Calculated properties

| crystal | space group | case | functional | result |
|---|---|---|---|---|
| CoNi2Si6 | No. 71 | - | PBEsol | formation energy -0.5 eV per atom |
| Pb3Sn3S3TeSe2 | No. 8 | - | SevenNet-0 (machine-learned potential) | highest zone-centre vibration of the computed cell 173.8 cm⁻¹; energy of mixing from PbSnSSe and PbSnSTe in the R3m structure 2.384 meV/atom |
| WGe2 | No. 139 | (001)-oriented surface, thickness t = 16.6 Å | PBE | work function 4.5 eV |
| CuPt-ordered Ga2AsSb | R3m | Ge substituting for As, 1 in 7 | PBEsol | substitution energy 0.7 eV |
| WSiC2 | No. 160 | (11-20)-oriented surface, thickness t = 7.8 Å | PBE | surface energy 1.9 J/m² |
| W2MoVS8 | No. 25 | - | PBE+D3(BJ) | lattice constant a 3.150 Å; lattice constant b 11.88 Å; lattice constant c 5.462 Å |
| Ta2NbSi6 | No. 21 | (001)-oriented surface, thickness t = 13.2 Å | r²SCAN | work function 4.2 eV |
| Ta2WSi6 | No. 21 | (001)-oriented surface, thickness t = 13.0 Å | r²SCAN | calculated band gap 0.0 eV |